Calculated properties

According to r²SCAN, an O atom (bonded to 1 In and 2 Ga; 2.30 Å from the defect) at interstitial H (charge -1; as a hydroxyl; nearest metals Ga at 2.4 Å, In at 2.5 Å, In at 2.6 Å, Ga at 2.9 Å and In at 3.1 Å) in amorphous In-Ga-Zn-O (In:Ga:Zn = 3:1:1) (remark: not checked against measurements; a learned potential made the glass; it may ionize in a larger cell; metals trap two of the electrons, and in HSE06 such forms are almost never as stable as charge +1; includes a lasting rearrangement of the glass; without the cell's charged background, about 0.2 eV higher per unit of positive charge; with the core hole its sign may differ) has an initial-state O 1s binding-energy shift (relative to its element's mean in the defect-free film) of -0.35 eV and an initial-state O 1s binding-energy shift (relative to the same atom without the defect) of -0.01 eV.

At the LAK ΔSCF on r2SCAN geometries level, an O atom (neighbours Ga at 1.84 Å (which has 4 O), Ga at 1.91 Å (5 O), Ga at 1.98 Å (5 O)) in gallium zinc oxide (amorphous, 5 Ga per 1 Zn) (defect-free, quenched sample 5) (remark: not checked against measurements; a learned potential made the glass) shows a core-level O 1s binding-energy shift (relative to its element's mean in the defect-free film) of -0.15 eV.

According to PBEsol ΔSCF on r2SCAN geometries, the $\mathrm{Li_{i}}$–$\mathrm{S_{O}}$ complex in beta-Ga$_{2}$O$_{3}$ (charge +1, on the O site with 3 Ga at 1.84 to 1.94 Å, atom: Li with 4 O at 1.77 to 2.18 Å and 3 Ga at 2.29 to 2.61 Å, part of the defect) (remark: such values missed their lab check, which had only other elements) has a core-level Li 1s binding-energy shift (relative to Li on Ga's site at charge -2) of 2.05 eV.

At the rev-vdW-DF2 level, a bilayer of BiTeBr (Te-Bi-Br from the bottom) midway between AbC AbC and AbC BcA stacking (sites lettered from the bottom, anions in capitals) (remark: not checked against measurements; sensitive to the choice of valence shells) shows an energy relative to AbC AbC stacking of 25.17 meV per unit cell and an interlayer spacing between the facing atomic planes of 3.233 Å.

At the DD-r2SCAN level, the point defect $\mathrm{Hg_{Ti}}$ in antiferrodistortive O$_{3}$SrTi (net spin 0 μB at charge +2 and 1 μB at charge +1) (remark: one charge is never the lowest (negative U); depends on the cell's size; may include a distortion of the host itself; such barriers missed their lab check, and real ones can be far lower) shows a Marcus capture barrier (electron capture at charge +2) of 0.36 eV, a classical capture barrier from the configuration-coordinate curves (hole capture at charge +1) of 0.01 eV and a Marcus capture barrier (hole capture at charge +1) of 0.00 eV.

At the HISS level, V_Ga near the SiO$_{2}$/GaN(1$\bar{1}$00) interface (6.3 Å into the GaN from interface 1, at a site bonded to 4 N) (remark: one site in one model; the same calculation in HSE06 missed its lab check) shows an effective correlation energy U (charge -1) of 0.59 eV and an effective correlation energy U (charge -2) of 0.52 eV.

According to r²SCAN, an Al vacancy near the interface of Al2O3 on Al0.25Ga0.75N(0001) (0.8 Å into the Al0.25Ga0.75N from interface 1, the Ga face, (0001), of Al0.25Ga0.75N against Al2O3, at a site bonded to 3 N + 1 O) (remark: one site in one model; the same calculation in HSE06 missed its lab check) has an effective correlation energy U (charge -2) of 0.56 eV.

According to r²SCAN, Hf$_{0.5}$Zr$_{0.5}$O$_{2}$ in the tetragonal P42/nmc phase (clamped to the polar phase's (011) plane at -3% biaxial strain, in its own lowest orientation, one quasi-random Hf16Zr16O64 cell) (remark: the same calculation in r2SCAN+rVV10 missed its lab check; the tetragonal cell is distorted, and is tetragonal only on average) has an energy relative to the polar Pca21 film of -54.8 meV per formula unit.

At the rev-vdW-DF2 level, *AlH(CH$_{3}$)$_{2}$ + *NiCl$_{2}$ → *AlH(CH$_{3}$)$_{2}$Cl + *NiCl on Al-terminated Ni$_{2}$Al$_{3}$(10$\bar{1}$1) shows a Ni-Cl distance in the transition state (breaking bond) of 2.95 Å, a Al-Cl distance in the transition state (forming bond) of 3.66 Å, a magnitude of the transition state's imaginary frequency (rigid slab) of 61 cm-1, a net Bader charge on the adsorbate in the transition state of -3.41 e and a zero-point correction to the forward barrier of 0.01 eV.

At the binary-encounter-Bethe (BEB) theory on G0W0 levels//ωB97X-D3(BJ) level, gaseous WF2 (name: tungsten difluoride) (remark: not checked against measurements; a ground state's spin is unsure) shows an electron-impact ionization rate coefficient (Maxwellian electrons, kT = 2 eV) of 4.8e-16 m³/s, an electron-impact ionization rate coefficient (Maxwellian electrons, kT = 3 eV) of 2.8e-15 m³/s, an electron-impact ionization rate coefficient (Maxwellian electrons, kT = 5 eV) of 1.4e-14 m³/s and an electron-impact ionization rate coefficient (Maxwellian electrons, kT = 10 eV) of 6e-14 m³/s.

At the r²SCAN level, Nb in hcp Ru at the symmetric tilt grain boundary with boundary plane (11$\bar{2}$1) and rotation axis [1$\bar{1}$00] (one solute atom per 0.84 nm²) (remark: only its sign was checked against measurements; the host has moments that may be an artifact) shows a Rice-Wang change in the work of separation per solute atom (negative if embrittling) (solute left where the cleavage finds it) of -0.20 eV and a change in the work of separation per area (solute left where the cleavage finds it) of -0.04 J/m².

According to DD-r2SCAN, the point defect $\mathrm{Cu_{Y}}$ in bixbyite O$_{3}$Y$_{2}$ (on the Y site with 6 O neighbours at a mean 2.28 Å, net spin 1 μB at charge +1 and 2 μB at charge 0, in a metastable form at charge 0) (remark: the host also self-traps holes; such values missed their lab check) has a vertical emission energy if radiative (hole capture at charge 0) of 0.33 eV and a vertical photoionization energy (hole release from charge +1) of 2.84 eV.

At the PBEsol on HSE06 geometries level, Li on Zn's site next to a vacancy of O in wurtzite ZnO (space group P63mc) (charge 0, spin 1/2, about Cs symmetry, nucleus: O with 4 Zn at 1.94 to 1.99 Å, 1.94 Å from the atom with the most spin, mean of 2 alike, the higher in isotropic coupling's size of 2 such) (remark: this charge is never the stable one) shows an isotropic ¹⁷O hyperfine coupling a of -22.2 MHz, an axial ¹⁷O hyperfine coupling b (A∥ = a + 2b) of -4.91 MHz, a quadrupole coupling eQVzz/h of ¹⁷O of -0.85 MHz and a net spin on the atom (in its Voronoi cell) of 0.035 electrons.

According to r2SCAN-D4/SMD//B3LYP-D4, the wet-etch step in which aqueous HF$_{2}$⁻ breaks the Si-Ge bond of the SiGe cluster model Si(OH)$_{2}$F-GeH$_{3}$ (3 further explicit waters, etchant at 1 mol/L, associative path) (remark: this method missed its lab check) has a Gibbs energy of the product complex relative to the separated reactants (25 °C) of -107.5 kJ/mol.

At the B3LYP-D4/C-PCM level, the first transition state in the aqueous cleavage of the Si-Si bond of Si(NH2)3-SiH3 (a cluster model of silicon-rich nitride) by OH⁻ (3 further explicit waters, etchant at 1 mol/L, associative path; at this point: Si-O forms) shows a Si-Si distance (bond to the leaving group) of 2.337 Å, a magnitude of the imaginary frequency of 99 cm-1, a Si-O distance (forming bond) of 2.496 Å and an angle between the forming bond and the bond to the leaving group of 75 degrees.

According to ωB97M-V//ωB97X-D3(BJ), the reactant complex of the gas-phase ligand exchange NbHF4 + AlH3 → NbH2F3 + AlH2F (singlet) (remark: not checked against measurements) has an enthalpy at 298 K relative to the separated reactants of -92.1 kJ/mol.

At the RPBE//r2SCAN+rVV10 level, the etch step (*O)4Si + HCl(g) → (*O)3SiCl + *OH (HCl breaking the Si-O back bond) on α-quartz SiO$_{2}$(0001) (bare, siloxane-bridged surface, no silanols) (1.44 nm² cell) (remark: not checked against measurements) shows an adsorption energy before reaction (negative if bound) of 0.04 eV and a reaction energy (from the separated reactants to the product) of -0.32 eV.

At the r2SCAN with HSE06 band edges level, the point defect $\mathrm{Co_{Ta}}$ in orthorhombic N$_{5}$Ta$_{3}$ (on the 4c site with 6 N neighbours at a mean 2.08 Å, with chemical potentials relative to the elements of 0 eV for Co and -1.68 eV for Ta) (remark: not checked against measurements) shows a formation energy with Fermi level at valence band top (charge -4) of 11.12 eV and a formation energy with Fermi level in mid gap of 4.57 eV.

According to optB88-vdW//rev-vdW-DF2, AlH$_{2}$(Me-amd)(ads) on Co(0001) (Me-amd: N,N'-dimethylacetamidinate) (remark: the same calculation in rev-vdW-DF2 missed its lab check) has an adsorption energy (negative if bound) of -2.27 eV and a formation energy (against Al(s), CH4(g), NH3(g) and H2(g)) of 1.56 eV.

According to r2SCAN+rVV10, HfO$_{2}$:(Sr,Ta) in the polar Pca2₁ phase, on 6.25% and 12.5% of cation sites respectively (stress-free, one quasi-random Hf26Ta4Sr2O64 cell, single domain, axis 1 the long one and 3 along the polarization as counted from fluorite) (remark: not checked against measurements) has a piezoelectric constant d33 of -0.9 pm/V, a piezoelectric constant d31 of -4.7 pm/V, a piezoelectric constant d32 of -2.3 pm/V, a piezoelectric constant d15 of -2.2 pm/V, a piezoelectric constant d24 of 9.1 pm/V and a piezoelectric constant d33,f of a clamped film (along c) of -2.97 pm/V.

According to r2SCAN+rVV10, anion-substituted WZ AlN ([As] = 8.33% of anions) (stress-free, Al48N44As4 cell, uniform polarization reversal through the layered hexagonal structure) (remark: this method missed its lab check; real films switch at far lower fields) has an intrinsic coercive field from the path's steepest slope (forward) of 65.0 MV/cm and an intrinsic coercive field from the path's steepest slope (backward) of 65.3 MV/cm.

According to harmonic transition-state theory on r2SCAN+rVV10//rev-vdW-DF2, the reaction IrCl3* → IrCl2* + Cl* on Si-terminated IrSi(011) (axes b < a < c) precovered with 3.8 N(CH3)2 per nm² (1.57 nm² cell) (remark: the same calculation in rev-vdW-DF2 missed its lab check on clean surfaces' barriers; the saddle has no imaginary mode on a rigid slab; the layer rearranges into a higher form than its reference, and a lower one may exist; an earlier saddle may be higher; may be too fast, as any rise to the separated fragments isn't counted) has a log10 of the reaction probability per collision from the gas (300 °C, if the layer doesn't block it) of 0.0.

At the harmonic transition-state theory on rev-vdW-DF2 level, the reaction AlH3(N(CH3)3)* → AlH2(N(CH3)3)* + H* on Al-terminated RuAl(100) precovered with 7.4 CO per nm² (1.07 nm² cell) (remark: this method missed its lab check on clean surfaces' barriers; may be too fast, as any rise to the separated fragments isn't counted) shows a log10 of the forward rate constant in s⁻¹ (200 °C) of 2.1, a log10 of the forward rate constant in s⁻¹ (300 °C) of 4.1, a log10 of the forward rate constant in s⁻¹ (400 °C) of 5.6 and a log10 of the reaction probability per collision from the gas (300 °C, if the layer doesn't block it) of 0.0.

At the r²SCAN level, the O impurity in a Σ5(001) twist boundary of FCC Al (interstitial, 2.51 solute atoms per nm²) (remark: the solute changed the boundary's structure) shows a shortest O-Al distance of 1.87 Å and an expansion normal to the boundary, relative to the clean one of 0.07 Å.